Calculated properties

[DFT-r2SCAN] Al₂SeTe₂ monolayer, α-In₂Se₃ structure, selenium-aluminum-tellurium-aluminum-tellurium from the bottom, uniform P reversal, clamped lattice, polar form defined by the fourfold metal at the bottom (remark: not checked against measurements): ΔEsw from the polar form = 173.40 meV per 5-atom cell, reversed-to-polar switching barrier = 95.40 meV per 5-atom cell